DFT results

[PBEsol] tungsten substituted for titanium at the coherent interface between C54-phase TiSi2(001) and oxygen-terminated alpha-quartz SiO2(0001), one solute in every 0.59 nm², 1:1 surface cells coincident, 0.1° twist, SiO2 lattice strained by -2.9% and -3.4%, axes ordered from a (shortest) to c (longest) (remark: not checked against measurements; an idealized interface, with no sites tried inside the SiO2): min E_seg vs. substitutional solute in bulk TiSi2 (E_seg < 0: segregation favored) = 0.19 eV